Calculated properties

At the ωB97M-V//ωB97X-D3(BJ) level, gaseous Fe(allyl)2⁺ (rearranged, cation of: bis(allyl)iron) shows a multiplicity of the electronic ground state of 4.
At the one-shot HSE06 on r2SCAN+rVV10 orbitals and geometries level, a vacuum-separated ZrO$_2$ (011) slab containing 12 cation planes and constructed from the non-centrosymmetric orthorhombic structure (space group Pca2_1) (polar axis c, bare, faces named by its polarization as cut) (remark: not checked against measurements; the film left that phase as it relaxed, and what it became depends on the search) shows a surface excess energy per unit area relative to the parent crystal, averaged over both sides of 1.240 J m-2 and an E$_{rel}$ (reference: bulk monoclinic P21/c) of 306.4 meV per cation.
According to PBE0-D3(BJ)//ωB97X-D3(BJ), gaseous InMeI (name: iodo(methyl)indium) (remark: not checked against measurements; probably a little low, as the bonds to iodine come out too short) has an EA (vertical) of 1.60 eV and a negative-ion vertical detachment energy of 2.34 eV.
According to vdW-DF2, benzotriazole adsorbed on bare Mo(110) (coverage 0.89 per nm², intact) has a shortest N(adsorbate)-Mo(surface) bond length of 2.24 Å.
At the LDA level, beryllium- and silicon-codoped wurtzite GaN, with 25% and 25% of cation sites occupied, respectively (stress-free, one quasi-random Ga24Be12Si12N48 cell) (remark: not checked against measurements) shows an electromechanical coupling coefficient k_t² of 1.1 %.
According to PBEsol, polar orthorhombic ZrO$_2$ (space group 29) with a cation-site Ge fraction of 3.12% (stress-free, one quasi-random Zr31GeO64 cell, uniform polarization reversal with the polar and spacer layers swapping roles) (remark: the same calculation in r2SCAN+rVV10 missed its lab check; real films switch at far lower fields) has an intrinsic E$_c$ from the steepest slope of the path (forward) of 9.0 MV/cm and an intrinsic coercive field for backward switching, from the steepest slope of the energy path of 9.0 MV/cm.
At the RPBE//r2SCAN+rVV10 level, the reaction H* + H* → H2(g) (recombinative desorption) at two bonded surface atoms (Ga-H and P-H) on otherwise clean In0.5Ga0.5P(110) (1.36 nm² cell) (remark: not checked against measurements; one random arrangement of the alloy) shows a reaction energy ΔE$_r$ to the isolated products of 0.08 eV, a ΔE$_r$ to the adsorbed product state, prior to desorption of 0.14 eV and a product desorption energy of -0.06 eV.
According to r²SCAN, Y-doped polar orthorhombic (Pca2_1) HfO$_2$ with Y on 6.25% of cation sites, compensating vacancies on 1.56% and uncompensated vacancies on 3.12% of the O sites (stress-free, one quasi-random Hf30Y2O61 cell, single domain, axis 1 the long one and 3 along the polarization as counted from fluorite) (remark: not checked against measurements; an electronic state is unsure) has an elastic stiffness coefficient c44 (Voigt notation) of 91 GPa, an elastic stiffness coefficient c55 (Voigt notation) of 82 GPa and an elastic stiffness coefficient c66 (Voigt notation) of 120 GPa.
At the PBEsol level, the band of the Si-H stretch of SiH bonded to three Si (5 modes per cell) at the reacting site before the step Si-H* + MoCl5 → Si-MoCl4* + HCl on H-terminated Si(100)-(2×1) (one H per dimer atom) (1.2 nm² cell) (remark: not checked against measurements) shows an infrared band strength per cell for out-of-plane polarisation of 68 km/mol.
According to r²SCAN, an O atom (bonded to 1 In and 3 Zn; 2.78 Å from the defect) at an O vacancy holding two H (charge 0; as two H on metals; the missing O was bonded to 1 In and 3 Zn; nearest metals Zn at 2.0 Å, Zn at 2.1 Å, In at 2.4 Å, Zn at 2.6 Å and Zn at 2.6 Å) in amorphous In-Zn oxide (In:Zn = 1:5) (remark: such values missed their lab check; a learned potential made the glass) has a nuclear quadrupole coupling constant C_Q of ¹⁷O of 3.18 MHz and an EFG asymmetry parameter η of 0.55.
According to scalar-relativistic r2SCAN, the isolated neutral V–Sr diatomic system (lowest electronic state found, classical scattering by the repulsive part of the potential, V striking Sr at rest, by laboratory energy) (remark: not checked against measurements) has a nuclear stopping cross section per target atom at a projectile energy of 158 eV of 296 eV Å², a nuclear stopping cross section per target atom at a projectile energy of 474 eV of 544 eV Å², a nuclear stopping cross section per target atom at a projectile energy of 1581 eV of 957 eV Å² and a nuclear stopping cross section per target atom at a projectile energy of 4744 eV of 1410 eV Å².
At the RPBE + defect scattering theory level, a cobalt-on-ruthenium substitution ($\mathrm{Co_{Ru}}$) in RuAl (space group Pm$\bar{3}$m) (remark: not checked against measurements; may not be converged with the cell's size; it's magnetic in only some functionals) shows a specific residual resistivity (dilute limit) of 0.627 μΩ cm per at.%.
At the HSE06 on r2SCAN geometries level, a Ga atom (bonded to 4 O; 3.83 Å from the defect) at an O vacancy holding two H (charge 0; as two H on metals; the missing O was bonded to 2 In and 1 Ga; nearest metals Ga at 1.8 Å, In at 2.3 Å, Zn at 2.8 Å, In at 2.9 Å and Zn at 3.5 Å) in amorphous InGaZnO$_4$ generated with a cooling rate of 270 K/ps (remark: such values missed their lab check; a learned potential made the glass; includes a lasting rearrangement of the glass) shows a nuclear quadrupole coupling constant C_Q of ⁷¹Ga of -19.0 MHz.
At the ωB97M-V/SMD//B3LYP-D4 with 12 explicit outer waters level, the aqueous speciation reaction [Si(OH)$_4$] + C$_6$H$_6$O$_3$ = [Si(C$_6$H$_5$O$_3$)(OH)$_3$] + H$_2$O (ligand, in any protonation state: maltolate) (remark: not checked against measurements, and ωB97M-V/SMD's mean absolute error on binding constants is 1.8 log units) shows a log10 equilibrium constant (25 °C) of -1.8 and a standard free energy of reaction (ΔG°_r, 25 °C) of 10.1 kJ mol⁻¹.
According to PBE0-D3(BJ), the gas-phase reaction BiMe2(NHMe) → BiMe2 + NHMe has a R(Bi-N_LG) in the reactant, LG = leaving group of 2.146 Å, a total bond order to the leaving ligand (Wiberg-Mayer analysis) of 0.86, a relaxed bond stiffness (inverse compliance) of the bond being cleaved of 208 N/m, a q$_{Bader}$(LG), reactant (LG = leaving group) of -0.48 e and an electronic dissociation energy to unrelaxed fragments of 221 kJ mol⁻¹.
At the optB88-vdW//r2SCAN+rVV10 level, (dimethylamino)trimethylsilane adsorbed on pristine NiSi(010) in the Pnma setting, where b is the smallest lattice parameter (1.13 nm² cell) (remark: not checked against measurements; the slab has a lower form) shows a molecular adsorption energy (negative if bound) of -1.33 eV.
At the HSE06-D3(BJ)//r2SCAN+rVV10 level, the etch step (*Ge)Ge(OH)3 + H2O(g) + H2O(g) → *GeH + Ge(OH)4(g) + H2O(g) (H2O breaking the last Ge-Ge back bond, with a second H2O as the proton's relay; once the site has reacted with 2 H2O) on Si$_{0.5}$Ge$_{0.5}$(100) 2×1 with a single H bonded to each dimer atom (1.22 nm² cell) (remark: not checked against measurements; one random arrangement of the alloy) shows an E$_{ads}$ of both molecules together before reaction (negative if bound) of -0.97 eV, an energy change of reaction, separated reactants to products after desorption of 0.39 eV, a reaction energy from the separated reactants to the adsorbed products, before desorption of -0.54 eV and a desorption energy (E$_{des}$) of both product molecules of 0.93 eV.
At the transition-state theory on ωB97M-V//r2SCAN+rVV10 level, (cyclopentadienyl)tris(dimethylamido)hafnium adsorbed on a full inhibitor layer of bis(dimethylamino)dimethylsilane (bound by SiMe2(NMe2)2 + H* → SiC4H12N* + C2H7N; 1.7 per nm²) on amorphous HfO2 with 6.7 OH per nm² (1.19 nm² cell, gas at 10 Pa) (remark: not checked against measurements; one patch of a glass that a learned potential made; with estimated vibrations) shows a log10 of the equilibrium fractional coverage by the intact molecule at 250 °C, ignoring reactions of -7.2.
At the rev-vdW-DF2 level, an ordered monolayer of the phosphonic acid C8H19O3P (R-PO(OH)2 → RPO3* + H2, R = octyl) on bare Ru(0001) (3.97 molecules per nm², 1 per cell) (remark: this kind of calculation missed its lab check; such changes were mostly too negative) shows a work function difference (coated minus uncoated) of -1.20 eV.
At the LC-ωPBE-D3(BJ)/SMD//B3LYP-D4 level, the oxidation of the Si–H bond in Si(OH)$_3$-H by H$_2$O$_2$ in aqueous solution (3 further explicit waters, etchant at 1 mol/L, multistep oxidation) (remark: this method missed its lab check) shows a Gibbs energy change ΔG for forming the prereaction complex from the separated reactants at 25 °C of 21.2 kJ mol⁻¹, a ΔG‡(TS1) vs. separated reactants (Si–O formation + H transfer, 25 °C) of 78.8 kJ mol⁻¹, a ΔG(separated reactants → intermediate adduct) at 25 °C of 75.5 kJ mol⁻¹, a Gibbs free energy change from the separate reactants to transition state 2 (O–H bond formation, Si–H and O–O bond rupture, H transfer) at 25 °C of 145.6 kJ mol⁻¹ and a ΔG$_{PC}$ relative to isolated reactants (T = 25 °C) of -434.2 kJ mol⁻¹.
At the LAK on r2SCAN geometries level, an O atom (bonded to 1 Ga and 2 Zn; 3.70 Å from the defect) at an O vacancy holding two H (charge +2; as one H on metal and a hydroxyl; the missing O was bonded to 1 In, 1 Ga and 2 Zn; nearest metals Ga at 1.9 Å, Zn at 2.0 Å, Zn at 2.2 Å, In at 3.1 Å and Ga at 3.5 Å) in amorphous In-Ga-Zn oxide (In:Ga:Zn = 1:3:6) (remark: such values missed their lab check; a learned potential made the glass) shows a nuclear quadrupole coupling constant C_Q of ¹⁷O of 3.78 MHz.
At the r2SCAN+rVV10//rev-vdW-DF2 level, NH on Rh(111) with 4.0 preadsorbed C atoms per nm² (1.01 nm² cell) (remark: the same calculation in rev-vdW-DF2 missed its lab check on clean surfaces; the layer rearranges into a higher form than its reference, and a lower one may exist; the slab's lower magnetic state isn't used) shows an E$_f$ (vs. NH$_3$(g), H$_2$(g)) of 0.08 eV and a change in adsorption energy relative to the clean surface (positive = weaker binding) of 0.36 eV.
At the PBEsol ΔSCF on r2SCAN+rVV10 geometries level, an O atom (in CHO2; bonded to C, and to Al of the surface) of reacted HCOOH (split into CHO2 (on Al) and H (on O)) on bare α-Al2O3(0001) (coverage 0.73 per nm²) (remark: other products may be lower) shows an O 1s BE (vs. E$_{vac}$ of the adsorbate-free surface, one-point calibration to experiment) of 537.37 eV and an O 1s binding energy shift relative to the substrate peak of 1.90 eV.
At the rev-vdW-DF2 on r2SCAN+rVV10 geometries level, the reaction Si-C + H2S → Si-SH + H-C of one molecule with one Si-C bond in Si$_{36}$N$_{22}$C$_{28}$H$_{54}$ model of a-SiCN:H at 39 at% H (mean over 3 typical bonds) (remark: the same calculation in r2SCAN+rVV10 missed its lab check on reaction energies; the glass is a bond-switching model; many such bonds gave no path) shows an overall reaction energy from the free gas molecule and guest-free glass to the product (negative if downhill) of 1.33 eV.